crystal; space group; system; functional; remark; result
Co3Ga2Ge; Cmmm, no. 65; aluminum replacing germanium, 1 out of 4; optPBE-vdW; -; "density of states within about 0.4 eV of the Fermi level 0.568 states/eV per atom; spin polarisation near the Fermi level 21.62 %; net spin moment of the cell 5.09 μB; largest spin moment on one atom 0.474 μB"
Sc2C; P-3m1; (10-10) surface, 5.7 Å film; DFT-PBEsol; -; density of states within about 0.2 eV of the Fermi level 1.284 states/eV per atom
cubic CaAuBi; -; (110) slab, 19.4 Å slab; DFT-r2SCAN; -; work function 3.45 eV
MgRh2NiC; P4/mmm; neutral Rh vacancy, 30-atom cell; DFT-r2SCAN; doubtful: the average over energy may be far from the value at the Fermi level itself, and can even change the other way; density of states within about 0.4 eV of the Fermi level 0.382 states/eV per atom
YRuAl11; P-1, no. 2; neutral aluminum-site vacancy (next to 12 Al, 1 Ru and 1 Y), 26-site supercell, all Δμ = 0 relative to the elemental phases; r2SCAN+SOC; doubtful: it includes the strain energy of another functional's geometry; formation energy 0.85 eV
K2YBiS4; P2/m; -; mTASK; -; "calculated widest gap near the Fermi level 3.307 eV; calculated gap between filled and empty levels 3.307 eV"
Co6Hf2ZrSi6; C2/m, no. 12; platinum replacing cobalt (site 2 of 2), 1 out of 12; r2SCAN+SOC; -; density of states within about 0.4 eV of the Fermi level 0.489 states/eV per atom
marcasite-type OsTe2; -; (100) slab, 5.3 Å slab; HISS; -; calculated band gap 0.00 eV
RbTlClBr; P4/mmm, no. 123; neutral rubidium-site vacancy, 32-site supercell, all Δμ = 0 relative to the elemental phases; r2SCAN+rVV10; -; formation energy 4.62 eV
SnAl4O7; Pmn21, no. 31; gold replacing tin, 1 out of 4; vdW-DF-cx; -; "net spin moment of the cell 1 μB; largest spin moment on one atom 0.433 μB"
SiGe; Amm2; Sb substituting for Si (next to 3 Ge and 1 Si), under +1.5% of biaxial strain in the (10-10) plane, 6.25% Sb; DFT-PBEsol; -; "lattice constant a 13.06 Å; lattice constant b 3.981 Å; lattice constant c 6.793 Å; mean distance from the doped site to its 4 nearest neighbours 2.612 Å; change in volume per atom 0.720 %"
Hf5RhSb2; I4/mcm, no. 140; (101) slab, 9.8 Å slab; DFT-HSE06; -; work function 3.69 eV
La3Pt4Ge2; C2/m, no. 12; (010) slab, 8.6 Å slab; vdW-DF2; -; density of states within about 0.2 eV of the Fermi level 0.782 states/eV per atom
Hf2TaSSe5; P3m1, no. 156; neutral selenium-site vacancy (site 5 of 5), 36-site supercell, all Δμ = 0 relative to the elemental phases; HSE06+D3(BJ); doubtful: it includes the strain energy of another functional's geometry; formation energy 4.36 eV
V2NbTa2C5; R-3m; N substituting for C (next to 3 Nb and 3 V), 1 in 20; PBEsol+DMFT; -; "largest lasting moment of a d shell in the paramagnet 0.191 μB; largest instantaneous moment of a d shell 1.769 μB"
Ge6S3SeTe2; P1, no. 1; antimony replacing tellurium (site 1 of 2), 1 out of 4; DFT-PBEsol; -; substitution energy 0.60 eV